compound & space group & case & theory & remark & result \\
\hline
orthorhombic Nb3Ru5Ni4 intermetallic & Pmmm & -2% biaxial strain in the (100) plane & r2SCAN & - & density of states N(E) averaged over approximately EF ± 0.4 eV 0.770 states/eV per atom; total energy per atom referenced to zero strain 13.46 meV atom⁻¹; mean in-plane stress (negative in compression) -8.330 GPa \\
monoclinic Li2SnGeTe4 & Cm & - & SCAN+rVV10 & - & hole eff. mass (directional harmonic avg.) 0.436 mₑ \\
rhombohedral calcium palladium oxide (CaPd4O8) & R-3m & -3% biaxial strain in the (0001) plane & r2SCAN & - & unit-cell edge length a 6.004 Å; unit-cell edge length c 17.17 Å; volumetric mass density 5.519 g cm⁻³; mean nearest-neighbour (NN) spacing 2.052 Å; minimum first-shell distance around O 2.009 Å; maximum distance from O to its first-shell neighbors 2.145 Å \\
tetragonal lithium magnesium tin telluride (Li2MgSnTe4) & I-4 & - & PET-OMat-S (machine-learned potential) & - & atomic volume 34 Å³ per atom \\
Ti7Cr & I4/mmm & - & r2SCAN & - & computed Eg 0.0 eV \\
rhombohedral strontium aluminum platinum oxide (SrAl2PtO6) & R-3 & - & LDA & - & atomic volume 13 Å³ per atom \\
tetragonal Mo2NiCo intermetallic & P4/mmm & on the lattice of Mo2RhCo & r2SCAN & - & compression modulus 178 GPa \\
V2Pd3Au3 & Fmmm & - & LDA+SOC & - & magnetization M 0.6 μB/atom \\
orthorhombic Ni5Al6 intermetallic & Immm & - & PBEsol & - & density of states N(E) averaged over approximately EF ± 0.4 eV 0.404 states/eV per atom; shear modulus (VRH average) 78.03 GPa; VRH Young's modulus 200.5 GPa; Hill-averaged Poisson ratio 0.285; polycrystalline longitudinal sound velocity 6.865 km s⁻¹; vt (polycrystal) 3.765 km s⁻¹ \\
hexagonal hafnium zirconium rhodium antimonide (Hf3Zr3RhSb2) & P-62m & - & r2SCAN & - & unit-cell edge length a 7.820 Å; unit-cell edge length c 3.630 Å; volumetric mass density 9.981 g cm⁻³; mean nearest-neighbour (NN) spacing 2.836 Å \\
tetragonal CSe2 (carbon diselenide) & P4_2/mnm & - & DD-PBE0+SOC & - & computed Eg (direct) 3.617 eV \\
monoclinic SnGe2SeTe2 & Cm & -1.5% uniaxial strain along [010] & LDA & - & atomic volume 26 Å³ per atom \\
orthorhombic Ti3Ir2NiIn2Si & Ama2 & - & HSE06 & doubtful: it includes the strain energy of another functional's geometry & heat of formation -0.7 eV atom⁻¹ \\
tetragonal Nb2VAu2 intermetallic & I4/mmm & - & r2SCAN & - & atomic volume 17 Å³ per atom \\
Ba3ZnSe4 & R-3c & - & PBEsol & - & median energy of optical transitions 5.204 eV \\
tetragonal Sr2CaPBi & P4/mmm & - & LDA & - & lowest Γ-point phonon frequency excluding acoustic modes (imaginary reported as negative) -39.07 cm-1 \\